Computed values

TaVMoIr in F-43m by DFT-PBEsol => C44 107.1 GPa, direction-averaged ωp 4.234 eV, product of resistivity and electron mean free path, averaged over directions 9.836 10⁻¹⁶ Ω m², Voigt-Reuss-Hill Poisson ratio ν_VRH 0.318, longitudinal sound velocity vl (polycrystalline) 5.389 km/s, polycrystalline transverse sound velocity 2.784 km/s